K$_{2}$BaTa$_{3}$O$_{9}$ (P$\bar{3}$m1, trigonal), neutral potassium vacancy, pure-element reservoirs, 30-atom supercell | HSE06 (remark: doubtful: it includes the strain energy of another functional's geometry) | formation energy 1.29 eV
Zr$_{3}$SnTe$_{8}$ (P6$_{3}$mc, hexagonal), neutral tellurium vacancy (site 4 of 4), pure-element reservoirs, 24-atom supercell | PET-OMat-S (machine-learned potential) | formation energy 1.34 eV
Sc$_{2}$FeAu (P4/mmm, tetragonal), neutral iron on the gold site, pure-element reservoirs, 32-atom supercell | PBEsol | formation energy 2.07 eV
CuSO$_{4}$ (P$\bar{4}$2c, tetragonal), neutral copper vacancy, pure-element reservoirs, 24-atom supercell | PBEsol | formation energy 1.35 eV
Ti$_{2}$PBi (P6$_{3}$/mmc, hexagonal), neutral hydrogen interstitial, pure-element reservoirs, 32-atom supercell | r²SCAN+D3(BJ)+SOC (remark: doubtful: it includes the strain energy of another functional's geometry) | formation energy 0.71 eV
Ti$_{4}$Ir$_{3}$ (P$\bar{1}$, triclinic), neutral iridium vacancy (site 3 of 3), 28-atom simulation cell, Ti-rich chemical potentials | optB88-vdW (remark: doubtful: it includes the strain energy of another functional's geometry) | formation energy 0.24 eV
CoCu$_{2}$Al$_{4}$ (R$\bar{3}$m, rhombohedral), neutral cobalt on the copper site, pure-element reservoirs, 28-atom supercell | r²SCAN (remark: doubtful) | formation energy -0.12 eV
NaRhSe2 (R-3m), neutral Rh-on-Na antisite, 28-atom cell, from the pure elements | AM05 (remark: doubtful: it includes the strain energy of another functional's geometry) | formation energy 3.56 eV
InAuCuBi (P3m1, trigonal), neutral indium on the bismuth site, pure-element reservoirs, 36-atom supercell | HSE06 (remark: doubtful: it includes the strain energy of another functional's geometry) | formation energy -0.31 eV
LiTaCoAl (F$\bar{4}$3m, cubic), neutral aluminum vacancy, pure-element reservoirs, 32-atom supercell | r²SCAN+rVV10 | formation energy 5.03 eV
RhNi3Ge4 (Pm), neutral Ge vacancy (site 1 of 4), 32-atom cell, from the pure elements | HSE06 (remark: doubtful: it includes the strain energy of another functional's geometry) | formation energy 2.60 eV
Ti$_{5}$GeSi$_{2}$ (Ama2, orthorhombic), neutral interstitial silicon, pure-element reservoirs, 32-atom supercell | PET-OMat-S (machine-learned potential) | formation energy -0.49 eV